| Crystal | Case | Functional | Remark | Quadrupole coupling C_Q of ⁶⁷Zn [MHz] | Field-gradient asymmetry η |
|---|---|---|---|---|---|
| amorphous indium zinc oxide with an atomic In:Zn ratio of 1:3 | Zn atom (bonded to 4 O at 1.95 to 2.04 Å) (the higher in coupling of 2 such), no defects, quench #1 | DFT (r2SCAN) | such values missed their lab check; a learned potential made the glass | 45.5 | 0.33 |